{"compound": "a free-standing (-111) film of 6 cation layers cut from monoclinic (P21/c) Hf0.5Zr0.5O2", "system": "Hf and Zr in alternate planes, bare, doped with 2 Nd for Hf and 1 O vacancy per 44 Å² cell, dopants in the outermost cation layer", "method": "r²SCAN on r²SCAN+rVV10 geometries", "remark": "the same calculation in r2SCAN+rVV10 missed its lab check", "energy of segregation from the centre of the film (negative if favourable) [eV per Nd]": -1.311}